| compound | space group | case | method | remark | result |
|---|---|---|---|---|---|
| TaC | Fm-3m | free-standing 2.9 nm thick (100) film, 13 atomic layers | RPBE on rescaled r2SCAN geometries | not checked against measurements | E − E_bulk per atom at 0 K 0.065 eV/atom; excess energy per unit nominal surface area at 0 K 1.33 J m⁻² |
| IrSi | Pnma | freestanding 1.25-nm-thick (101)-oriented thin film, 18 atomic layers, both faces Ir-terminated and cut 0.21 Å above the next Si layer | DFT-r2SCAN | not checked against measurements; magnetic here, unlike the bulk, perhaps spuriously | E − E_bulk per atom at 0 K 0.341 eV/atom; excess energy per unit nominal surface area at 0 K 2.40 J m⁻² |
| Ti | P6₃/mmc | freestanding 1.39-nm-thick (0001)-oriented thin film, 6 atomic layers | RPBE on rescaled r2SCAN geometries | not checked against measurements | E − E_bulk per atom at 0 K 0.285 eV/atom; excess energy per unit nominal surface area at 0 K 1.80 J m⁻² |
| Al₂Sc | Fd3̄m | freestanding 1.53-nm-thick (111)-oriented thin film, 13 atomic layers, both faces Al-terminated and cut 1.64 Å above the next Sc layer | RPBE on rescaled r2SCAN geometries | not checked against measurements | energy per atom relative to the bulk crystal at 0 K (excess atoms referenced to Al metal) 0.124 eV/atom; nominal-area surface energy γ (0 K, excess atoms at the chemical potential of bulk Al metal) 0.82 J m⁻² |
| Pd₂Al₃ | P3̄m1 | freestanding 1.9-nm-thick (101̄0)-oriented thin film, 16 atomic layers, both faces Al-terminated | RPBE on rescaled r2SCAN geometries | not checked against measurements | energy per atom relative to the bulk crystal at 0 K (excess atoms referenced to Al metal) 0.130 eV/atom; nominal-area surface energy γ (0 K, excess atoms at the chemical potential of bulk Al metal) 1.21 J m⁻² |
| Cu₂Al₃ | P3̄m1 | freestanding 1.23-nm-thick (112̄0)-oriented thin film, 6 atomic layers | DFT-r2SCAN | not checked against measurements | E − E_bulk per atom at 0 K 0.159 eV/atom; excess energy per unit nominal surface area at 0 K 1.08 J m⁻² |
| Al₃Zr | I4/mmm | freestanding 2.8-nm-thick (001)-oriented thin film, D023 structure, 19 atomic layers, both faces Al-terminated and cut 2.14 Å above the next Al/Zr layer | DFT-r2SCAN | not checked against measurements | energy per atom relative to the bulk crystal at 0 K (excess atoms referenced to Al metal) 0.109 eV/atom; nominal-area surface energy γ (0 K, excess atoms at the chemical potential of bulk Al metal) 1.42 J m⁻² |
| Co | P63/mmc | free-standing 1.34 nm diameter [0001] nanowire, 54 atoms per repeat | DFT-PBEsol | not checked against measurements | E − E_bulk per atom at 0 K 0.560 eV/atom; excess energy per unit nominal surface area at 0 K 2.91 J m⁻² |
| Ru₂Al₃ | I4/mmm | free-standing [100] nanowire (d = 0.47 nm), 4 atoms per repeat, as Al2Ru2 | DFT-r2SCAN | not checked against measurements; magnetic here, unlike the bulk, perhaps spuriously | energy per atom relative to the bulk crystal at 0 K (excess atoms referenced to Ru metal) 1.883 eV/atom; nominal-area surface energy γ (0 K, excess atoms at the chemical potential of bulk Ru metal) 2.64 J m⁻² |